## GaAl2PAs2 (space group Imm2), on the lattice of InAl2PAs2
PBE+D4 results
directionally averaged hole effective mass (harmonic mean): 0.172 m_e

## ScSbSeTe2, sheet, +1% biaxial strain in its plane
r²SCAN results
directionally averaged hole effective mass (harmonic mean): 0.254 m_e
strain energy: 1.641 meV/atom
mean normal membrane stress (tension positive): 0.868 N/m

## cadmium(II) telluride, at a pressure of 2 GPa
PBE results
directionally averaged hole effective mass (harmonic mean): 0.156 m_e
experimental value: CdTe (zincblende, F-43m) at ambient pressure: hole mass = 0.66 m_e

## MgZnGaAl3O8 (space group R3m)
PBEsol results
remark: doubtful
directionally averaged hole effective mass (harmonic mean): 1.284 m_e

## CdHgZn2S4 (space group Cm), -3% isotropic strain within the (100) plane
AM05 results
directionally averaged hole effective mass (harmonic mean): 0.313 m_e
strain energy: 13.71 meV/atom
average in-plane stress (tensile positive): -3.303 GPa

## CdZnSSe (space group P3m1)
rSCAN results
directionally averaged hole effective mass (harmonic mean): 0.385 m_e

## Li4ZrTiSi2O10 (space group P4mm), under biaxial strain of +2.4% in the (001) plane, other dimensions fixed
RPBE results
directionally averaged hole effective mass (harmonic mean): 1.633 m_e

## GaAl3AsSb3 (space group Cm), +2% biaxial strain in the (100) plane, other dimensions held
LDA results
remark: doubtful: the gap is so narrow that the bands may be inverted
directionally averaged hole effective mass (harmonic mean): 0.085 m_e

## ordered AlP0.25As0.75 (space group Amm2), fixed Ga4PAs3 cell
PBEsol+SOC results
directionally averaged hole effective mass (harmonic mean): 0.234 m_e

## ordered CdS0.25Se0.75 (space group Cm)
PBEsol results
directionally averaged hole effective mass (harmonic mean): 0.193 m_e

## SnZnO2 (space group P4mm), at 6 GPa
r2SCAN+rVV10 results
remark: doubtful
directionally averaged hole effective mass (harmonic mean): 0.490 m_e

## ordered Ge0.2Si0.8C (space group R3m)
GFN1-xTB (tight binding) results
directionally averaged hole effective mass (harmonic mean): 1.042 m_e